We ran PBEsol ΔSCF on r²SCAN+rVV10 geometries on a Si atom (bonded to H and 3 C) of intact adsorbed SiHMe3 on F-terminated m-HfO2(-111) (18.3 F nm⁻²) (adsorbed at a surface density of 0.76 × 10¹⁴ per cm²) (remark: not checked against measurements; the surface is metastable, as it has a lower form; a bond of the surface opens) and found that its core-level Si 2p3/2 binding-energy shift (relative to Si bonded to H and 3 C in gaseous SiHMe3) is 0.36 eV.